Simulation summary

Q: What does r²SCAN ΔSCF on HSE06 geometries give for a Ge atom (bonded to 2 Ge at 2.45 to 2.46 Å and 1 Si at 2.52 Å; 2.1 Å from the defect's centre; 6.3 Å into the Si0.5Ge0.5 from the interface) at a Ge vacancy (charge 0; 7.8 Å into the Si0.5Ge0.5 from the interface) in a stack of Si0.5Ge0.5 grown pseudomorphically on Si(001) (remark: atoms' shifts narrowly missed their lab check; one small model of the interface)?
A: The ΔEB(Ge 2p) with respect to the mean EB inside the Si0.5Ge0.5 without the defect is -0.18 eV.

Q: What does rev-vdW-DF2//r²SCAN+rVV10 give for the reaction SiH2Cl* → SiH2* + Cl* (decomposition of an adsorbed fragment; the group's Cl moves to a surface Si atom that is three or more bonds from its site, and its Si atom bonds to a surface Si atom that is two bonds from its site) at the two atoms of one dimer (Si-SiH2Cl and Si-Cl) on otherwise clean Si(001)-2×1, strained by +3.0% in its plane (2.51 nm² cell) (remark: not checked against measurements; a bare dimer is flat rather than buckled in some state; its electronic state is in doubt; on this stretched face a flat dimer may be lower; the path was followed in a higher electronic state; the reference surface relaxed to a lower form)?
A: The energy of reaction is -0.20 eV.